DFT results

At the r2SCAN+U+rVV10 level, Fe2TcCl8 (space group C2/m) shows a field gradient Vzz (Fe) of 14.5 ×10²¹ V/m², a field gradient's asymmetry (Fe) of 0.15, a field gradient Vzz (Tc) of 2.27 ×10²¹ V/m², a field gradient's asymmetry (Tc) of 0.95, a quadrupole coupling size (Tc) of 7.07 MHz and a highest NQR line (Tc) of 1.09 MHz.
According to r²SCAN, Cu2InSe2S (space group Cc) has a band centre from the Fermi level (filled shells, Se 4p) of -3.26 eV, an electrons per atom (filled shells, S 3p) of 4.7 and a band centre from the Fermi level (filled shells, S 3p) of -3.87 eV.
At the r²SCAN level, AgZn2MnS4 (space group I-42m) shows a field gradient Vzz (Ag) of 0.28 ×10²¹ V/m², a field gradient's asymmetry (Ag) of 0.00, a field gradient Vzz (Zn) of 0.28 ×10²¹ V/m², a field gradient's asymmetry (Zn) of 0.00, a quadrupole coupling size (Zn) of 0.814 MHz and a highest NQR line (Zn) of 0.244 MHz.
At the r²SCAN level, CaTiIrO6 (space group P-31c) shows a mean spins with what they induce (Ir) of 2.84 μB.
According to r²SCAN, PrTiGe (space group P4/nmm) has a resistivity times mean free path along worst axis of 47.2 ×10⁻¹⁶ Ω m².
At the r²SCAN level, SrY2IrO6 (space group P2_1/c) shows a mean field temperature of 24 K, a Curie Weiss temperature of -19 K, a magnon bandwidth of 15 meV, a fastest magnon speed of 10 km/s and a slowest magnon speed of 1.1 km/s.
According to r2SCAN+rVV10, Pd3Te8 (space group R-3) has an elastic constant (C11) of 103 GPa, an elastic constant (C12) of 46.9 GPa, an elastic constant (C13) of 53.2 GPa, an elastic constant (C33) of 126 GPa, an elastic constant (C44) of 34.7 GPa and an elastic constant (C14) of -0.1 GPa.
According to r²SCAN, warwickite-type MgScO(BO3) has a gap slope with pressure of 10.6 meV/GPa, a computed gap slope with log volume of -1.52 eV, a computed least direct gap slope with log volume of -1.61 eV and a hydrostatic bulk modulus of 144 GPa.